Simulation summary

Ga2As2Se3Te3 (P2/m, no. 10)
functional: DFT (LDA)
density of electronic states g(E) within roughly 0.2 eV on either side of the Fermi level: 0.309 states/eV per atom

PtGa (Pm-3m, no. 221)
functional: DFT-HSE06
density of electronic states g(E) within roughly 0.2 eV on either side of the Fermi level: 0.310 states/eV per atom
average Fermi velocity: 11.21 10⁵ m/s

ZrV2SiC4 (P3m1, no. 156), lattice fixed to that of ZrMo2SiC4
functional: MS-PBEl
density of electronic states g(E) within roughly 0.2 eV on either side of the Fermi level: 0.296 states/eV per atom
spin polarisation near the Fermi level: 78.09 %
maximum spin magnetic moment on a single atom: 1.085 Bohr magnetons

Pd6AgAl2 (Fmmm, no. 69)
functional: r2SCAN+rVV10
density of electronic states g(E) within roughly 0.2 eV on either side of the Fermi level: 0.326 states/eV per atom

BaSrScTiO6 (F-43m, no. 216)
functional: DFT-PBEsol
density of electronic states g(E) within roughly 0.2 eV on either side of the Fermi level: 0.611 states/eV per atom
G_Hill: 84.50 GPa
Hill Young's modulus E_H: 214.2 GPa
C11: 292.1 GPa
C12: 84.51 GPa
C44: 73.62 GPa

Cu5Ge (R32, no. 155), under uniaxial strain of +1.5% in the [11-20] direction, other dimensions fixed
functional: DFT-PBEsol
density of electronic states g(E) within roughly 0.2 eV on either side of the Fermi level: 0.285 states/eV per atom
elastic strain energy: 1.829 meV/atom
uniaxial stress (tension positive): 3.168 GPa

Co4RhNi (P-6m2, no. 187)
functional: r2SCAN+rVV10
density of electronic states g(E) within roughly 0.2 eV on either side of the Fermi level: 0.675 states/eV per atom
spin polarisation near the Fermi level: -54.67 %
G_Hill: 107.1 GPa
Hill Young's modulus E_H: 279.5 GPa
C11: 390.2 GPa
C12: 195.9 GPa

Hf2PdNi3Al2 (P3m1, no. 156), under uniaxial strain of -1.5% in the [11-20] direction, other dimensions fixed
functional: vdW-DF2
density of electronic states g(E) within roughly 0.2 eV on either side of the Fermi level: 0.605 states/eV per atom

Mg4IrPtAl2 (P-6m2, no. 187), at a pressure of 6 GPa
functional: DFT-r2SCAN
density of electronic states g(E) within roughly 0.2 eV on either side of the Fermi level: 0.423 states/eV per atom

Y3Pd2Mg (P4/mmm, no. 123), lattice fixed to that of Y3Pd2Al
functional: r2SCAN+rVV10
density of electronic states g(E) within roughly 0.2 eV on either side of the Fermi level: 0.653 states/eV per atom

La6In2N (Fm-3m, no. 225)
functional: DFT-r2SCAN
density of electronic states g(E) within roughly 0.2 eV on either side of the Fermi level: 0.741 states/eV per atom

NbCo3Ti2 (P4/mmm, no. 123)
functional: GAM
density of electronic states g(E) within roughly 0.2 eV on either side of the Fermi level: 0.875 states/eV per atom